Simulation summary

compound & system & theory & remark & Mo 3d5/2 core-level binding energy relative to E_F (calibrated against one experimental peak) [eV] & ΔE_B(Mo 3d5/2) relative to the substrate line [eV] \\
\hline
0.5 ML O(3-fold hollow)/Mo(110)-(2×1) & surface Mo atom (bonded to 2 O and 10 Mo, and to O of the adsorbate; 1.1 Å below the adsorbate-free surface's top heavy atom) beside intact adsorbed tricarbonyl(1,3-cyclohexadiene)ruthenium, coverage 0.89 per nm² & PBEsol ΔSCF on r²SCAN+rVV10 geometries & its lab check passed, but had no case like this; at best metastable, as a reacted form is lower & 228.31 & 0.42 \\